HSE06 gives triclinic Mg₂Zn₅CdSe₈ (#1) (near configuration) a shortest Cd–Cd distance of 4.210 Å.